r2SCAN+rVV10 gives the neutral Vac_{Fe} defect in BaFeRhAs₂ (space group I4̄m2, no. 119) (relative to the pure elements, supercell of 25 atoms) (remark: doubtful: a missing or small moment may come from starting with too little spin, or none) an energy of formation of 0.18 eV. HSE gives the neutral Vac_{Y} defect in Y₃MnAl₃Ge₂ (space group P6̄2m, no. 189) (relative to the pure elements, supercell of 27 atoms) (remark: not the ground state; doubtful: it includes the strain energy of another functional's geometry) an energy of formation of 2.93 eV.